Computed values

| Compound | Space group | System | Functional | Remark | Result |
|---|---|---|---|---|---|
| In3Al5As8 | C2 | - | a photovoltaic cell's simulation (drift-diffusion, with HSE06's gap and AMSET on r²SCAN's bands) | - | cell efficiency under the lamp 30.3 %; fill factor under the lamp 78 %; short-circuit current per watt under the lamp 454 mA/W; open-circuit voltage under the lamp 0.85 V |
| RbNdNb2O6 | Pmma | no spin | r2SCAN | - | volume 13.2 Å³/atom |
| intermetallic NbPt3 | Pm-3m | - | r2SCAN | the magnetic order is undecided | largest atomic moment 0.61 μB; magnetisation 0.00 T; size of the spin polarisation at Fermi level 0.00 %; lead of parallel spins over the best other order -3 meV per magnetic atom |
| intermetallic V2Sn | I4/mmm | - | PBEsol+DMFT at 600 K with a fixed double counting, paramagnetic | - | paramagnet's gap by DMFT 0.0 eV; mass enhancement by DMFT 1.40; electronic heat capacity coefficient γ by DMFT, per formula unit 6.9 mJ/(mol K²); largest instantaneous local moment along one axis by DMFT 1.97 μB; paramagnet's largest lasting local moment along one axis by DMFT 0.30 μB |
| titanium tantalum oxide TiTa2O6 | C2/m | - | r²SCAN+U | - | energy of formation -3.12 eV/atom |
| copper molybdenum sulfide Cu2Mo2S5 | P312 | - | r²SCAN+rVV10 | - | net moment 0.00 μB/atom |
| HfNb2O7 | P-1 | - | r²SCAN+rVV10 | - | net moment 0.00 μB/atom |
| Zn2GeO3 | P212121 | - | r2SCAN | - | volume 13.3 Å³/atom |
| AlCdSbSe | Cc | light: sun, lifetime: 1, gap: HSE06, bands: semilocal | HSE06, with r²SCAN's spin-orbit correction | - | calculated band gap in the cell 1.48 eV |
| intermetallic Ru2TaIn | Fm-3m | - | r2SCAN | - | energy of formation -0.43 eV/atom |
| indium tantalum oxide In2TaO5 | I4/m | - | r2SCAN | - | volume 14.4 Å³/atom |
| lithium lanthanum titanium oxide LiLa3TiO7 | P2_1 | (011) slab | r2SCAN | - | surface energy 0.88 J/m2 |